First-principles data

* In1 Pb8 Rb5 (R-3m, rhombohedral): r²SCAN average Bader volume per Rb atom 32.5 Å3, average Bader volume per In atom 31.9 Å3, average Bader volume per Pb atom 46.2 Å3
* Ca1 Cu1 F1 Se1 (P4/nmm, tetragonal): r²SCAN distance to the convex hull 11 meV per atom, cohesive energy 4.57 eV atom⁻¹, crystal density 5.13 g/cc